DFT results

compound & symmetry & functional & remark & formation enthalpy [eV atom⁻¹] & expt. \\
\hline
PbGaAlSe4 & P4/nbm & r²SCAN & - & -0.82 & - \\
tetragonal Au$_2$Ti$_3$ & I4/mmm & SevenNet-l3i5 (machine-learned potential) & doubtful: it relaxed to a cell whose proportions differ from the given one's by over 8% & -0.38 & - \\
rhombohedral KHSe & R3m & HSE06 & - & -0.77 & KHSe (R-3m): formation enthalpy = -35.9 kcal/mol (298 K) \\
orthorhombic CdMg$_4$SSe$_4$ & Imm2 & r2SCAN+D3(BJ) & doubtful: it includes the strain energy of another functional's geometry & -1.35 & - \\
Pd5Al3 & Cmmm & LDA & - & -0.87 & - \\
triclinic GaInTeS$_5$ & P1 & PET-MAD-S 1.6 (machine-learned potential) & - & -0.45 & - \\
trigonal Mo$_2$AlNaO$_8$ & P-3m1 & r²SCAN & - & -2.40 & - \\
tetragonal PdFeScZr & I4/mmm & vdW-DF-cx & doubtful: it includes the strain energy of another functional's geometry & -0.51 & - \\
Ge3Pb5 & P-43m & r²SCAN & - & 0.24 & - \\
tetragonal SnZn$_2$SrGe & I4mm & PBEsol & - & -0.35 & - \\
cubic ordered NiAl$_{0.75}$In$_{1.25}$ & P-43m & MACE-MPA-0 (machine-learned potential) & - & -0.19 & - \\
rhombohedral RbB$_2$NbO$_6$ & R-3 & r²SCAN & - & -2.69 & - \\
tetragonal Pb$_2$HfBaO$_6$ & P4mm & HSE06 & - & -2.09 & - \\
monoclinic La$_6$Sb$_2$BiAs$_3$ & C2 & r2SCAN+SOC & doubtful: it includes the strain energy of another functional's geometry & -1.63 & - \\
monoclinic Hg$_4$SnSe$_2$Te$_3$ & Cm & BLYP & doubtful: it includes the strain energy of another functional's geometry & 0.09 & - \\
KLiBe2P2 & P-3m1 & PBEsol & - & -0.49 & - \\
monoclinic Cd$_2$SrBr$_5$Cl & Cm & AM05 & doubtful: it includes the strain energy of another functional's geometry & -1.32 & - \\
Mg2ScPd2 & C2/m & MS-B86bl & - & -0.64 & - \\
orthorhombic W$_2$NbTiN$_4$ & Pmm2 & r²SCAN & - & -0.93 & - \\
LaHf2Ga2 & I4/mmm & LAK & doubtful: it includes the strain energy of another functional's geometry & -0.40 & - \\
tetragonal BiHf$_4$Zn$_4$Sb$_3$ & I4mm & PBEsol & - & -0.31 & - \\
tetragonal SnIr$_2$Y & I4/mmm & optB88-vdW & - & -0.45 & - \\
orthorhombic AuLaO$_3$ & Ama2 & LDA & - & -2.25 & - \\
LiTiRuAs & F-43m & r²SCAN & - & -0.68 & - \\
rhombohedral Pb$_3$Ge$_2$S$_2$Se$_3$ & R3m & r²SCAN & - & -0.45 & - \\
trigonal Hg$_5$CdS$_4$Te$_2$ & P3m1 & SCAN & doubtful: it includes the strain energy of another functional's geometry & -0.23 & - \\
Hf2Zn & I4/mmm & PBEsol & - & -0.18 & - \\
orthorhombic SnSSe & Pmn2$_1$ & rev-vdW-DF2 & doubtful: it includes the strain energy of another functional's geometry & -0.44 & - \\
tetragonal La$_4$P$_3$Se & I4/mmm & optB86b-vdW & - & -1.79 & - \\
hexagonal TaScB$_4$ & P6/mmm & PBEsol & - & -0.95 & - \\
tetragonal V$_2$Te & P4/nmm & r2SCAN+rVV10 & doubtful: it includes the strain energy of another functional's geometry & -0.18 & - \\
ZrPtAl & P-62m & PET-OMAD-S (machine-learned potential) & - & -1.05 & - \\